Computed values

W3TaSe8 (#44) by r2SCAN+rVV10 -> density of states within about 0.4 eV of the Fermi level 0.254 states/eV per atom
Ti8Si2C3N (#8), +1.5% shear, axes [001] and [010] by r2SCAN+rVV10 -> density of states within about 0.4 eV of the Fermi level 0.436 states/eV per atom, energy relative to the unstrained cell 1.359 meV/atom, shear stress 2.335 GPa
Sn3Fe2La9 (#164) by mBEEF -> density of states within about 0.4 eV of the Fermi level 0.737 states/eV per atom
VZr4Ge3 (#140) by LDA+SOC -> density of states within about 0.4 eV of the Fermi level 0.756 states/eV per atom
MoWNbTa (#93) by rev-vdW-DF2 -> density of states within about 0.4 eV of the Fermi level 0.726 states/eV per atom
Al3In2Sc2As7 (#8) by PBEsol -> density of states within about 0.4 eV of the Fermi level 0.335 states/eV per atom
C4N5Se3 (P-1), +1% biaxial strain in the (001) plane by r2SCAN+rVV10 (remark: doubtful: the average over energy may be far from the value at the Fermi level itself, and can even change the other way) -> density of states within about 0.4 eV of the Fermi level 0.185 states/eV per atom
Pt2La8Se2TeS3 (#12), -0.75% biaxial strain parallel to (100) by r2SCAN+SOC -> density of states within about 0.4 eV of the Fermi level 0.638 states/eV per atom
NbSTe (Cm), at 6 GPa by SOGGA (remark: doubtful: the average over energy may be far from the value at the Fermi level itself, and can even change the other way) -> density of states within about 0.4 eV of the Fermi level 0.697 states/eV per atom
InNi4BaO7 (#216), parallel spin configuration by r2SCAN -> density of states within about 0.4 eV of the Fermi level 0.529 states/eV per atom, spin polarisation near the Fermi level -99.95 %, largest spin moment on one atom 1.691 μB
SnRh4Y2Mg2Si3 (#12), ordering with P-1 symmetry, 46% of pairs unlike by r2SCAN -> density of states within about 0.4 eV of the Fermi level 0.426 states/eV per atom, energy relative to the Cm order -6.164 meV/atom
Ni3CuCa8 (#6) by r2SCAN -> density of states within about 0.4 eV of the Fermi level 0.747 states/eV per atom
NbHf3O8 (#65), under uniaxial strain of -1% in the [001] direction by HSE06 (remark: doubtful: a missing or small moment may come from starting with too little spin, or none) -> density of states within about 0.4 eV of the Fermi level 0.254 states/eV per atom
Al6Ni5 (#71), -1% biaxial strain parallel to (001) by PBEsol -> density of states within about 0.4 eV of the Fermi level 0.401 states/eV per atom, energy relative to the unstrained cell 2.664 meV/atom, mean in-plane stress, positive in tension -3.409 GPa
Mn2YC2 (#139), FM ordering by PBEsol -> density of states within about 0.4 eV of the Fermi level 0.798 states/eV per atom, spin polarisation near the Fermi level -3.79 %, largest spin moment on one atom 0.593 μB
Ni3CuHf4Ge8 (#121), in the Hf4CuAg3Ge8 lattice by r2SCAN -> density of states within about 0.4 eV of the Fermi level 0.599 states/eV per atom